H2 adsorbed on Al/Ni-terminated NiAl(110) precovered with 8.5 O per nm², 0.94 nm² cell / rev-vdW-DF2 / intra-adsorbate H–H bond length 0.75 Å